DFT results

We ran HSE on Hf3MoW2N6 [R32] and found that its computed bandgap is 0.0 eV.
We ran GGA-PBEsol on TiIr [Cmmm] and found that its bulk modulus K is 246 GPa.